DFT results

DFT (LDA) run on MnFe2Pt2Pd5 (#99), (001) plane strained biaxially by -2.4% finished: magnetization M = 1.14 μ_B/atom
hybrid DFT (HSE06) run on Fe6PtPdAg2 (P4mm) finished: magnetization M = 2.00 μ_B/atom